Calculated properties

We ran PBEsol on Ge₂N₂O (space group Cmc2₁, orthorhombic) and found that its electron band mass is 0.32 mₑ.
We ran LDA on BeHg₃Mg₃S₇ (space group R3m, rhombohedral) and found that its electron band mass is 0.12 mₑ.
We ran GLLB-SC on a sheet of SbNbC2 (-2.4% uniaxial strain in its plane, at right angles to a shortest lattice vector) and found that its electron band mass is 0.25 mₑ.
We ran GFN1-xTB (tight binding) on SSe₃W₂ (space group Pmn2₁, orthorhombic) (-2.25% biaxial strain in the (001) plane) (remark: doubtful) and found that its electron band mass is 0.47 mₑ.
We ran r2SCAN on BiNbO₄ (space group Cmmm, orthorhombic) and found that its electron band mass is 0.61 mₑ.
When Cu₃ScSe₃ (space group R3̄, rhombohedral) (+1.5% biaxial strain in the (0001) plane) is calculated with r2SCAN, the electron band mass is 1.12 mₑ.
When AlN₃ScY (space group P3m1, trigonal) is calculated with r2SCAN, the electron band mass is 0.31 mₑ.
When Al₂As₂In₂PSb (space group P1, triclinic) (P1 order with 67% unlike pairs) is calculated with LDA, the electron band mass is 0.06 mₑ.
We ran PBEsol on Mg₄O₇Zn₃ (space group R3̄m, rhombohedral) (+0.75% uniaxial strain along [0001]) and found that its electron band mass is 0.29 mₑ.
When Ga₄S₃Se (space group P3m1, trigonal) (-0.75% biaxial strain in the (0001) plane) is calculated with PBE+D3 (remark: doubtful), the electron band mass is 0.18 mₑ.
We ran PBE on F₃Sb (space group Pnma, orthorhombic) and found that its electron band mass is 3.25 mₑ.
We ran PBE on Al₆As₇Ga (space group R3m, rhombohedral) (+3.38% shear strain between [0001] and [1-100]) and found that its electron band mass is 0.09 mₑ.